Formula; Space group; Case; Functional; Result
GaLi3Cs2Se4; Ibam; -; r2SCAN+rVV10; "c-axis hole effective mass 1.1 mₑ; hole effective mass along [100] 2.5 mₑ; b-axis hole mass mh,b 5.0 mₑ"
HfScCa2Sb4; P2/m; -; r2SCAN+rVV10; D(EF) 0.26 per eV per atom
Ga4Ta2Hf; I4/mmm; -; r2SCAN; "volume-normalized absorption cross section of a small nanosphere in water (400–700 nm) 12 μm²/μm³; volume-normalized absorption cross section of a small nanosphere in water (700–1350 nm) 4.5 μm²/μm³"
GeMoTe6; C2/m; -; r2SCAN+rVV10; "avg. Bader charge (Ge) 0.29 e; avg. Bader charge (Mo) 0.79 e; avg. Bader charge (Te) -0.18 e"
RaOHBr; Pnma; -; r2SCAN; "principal component of the electric field gradient at the radium site 22.9 ×10²¹ V/m²; η of the EFG at Ra 0.65; principal component of the electric field gradient at the oxygen site 13.9 ×10²¹ V/m²; η of the EFG at O 0.05; O quadrupolar coupling magnitude 8.60 MHz; O NQR frequency ν_NQR (highest line) 2.58 MHz"
ordered Rb0.5K0.5PbF3; Amm2; -; r2SCAN; "avg. Bader charge (Rb) 0.91 e; avg. Bader charge (K) 0.90 e; avg. Bader charge (Pb) 1.55 e; avg. Bader charge (F) -0.82 e"
SnSc4GeN; Cmcm; recoil-free γ-ray resonance absorption by tin-119; r2SCAN; "isomeric shift of Sn referred to CaSnO3 or SnO2 1.77 mm/s; electric quadrupole splitting at the tin nucleus 0.34 mm/s; principal component of the electric field gradient at the tin site -4.12 ×10²¹ V/m²; η of the EFG at Sn 0.19"
ZnRu2Nb; Fm-3m; -; r2SCAN; "elastic stiffness C11 318 GPa; elastic stiffness C12 195 GPa; elastic stiffness C44 111 GPa"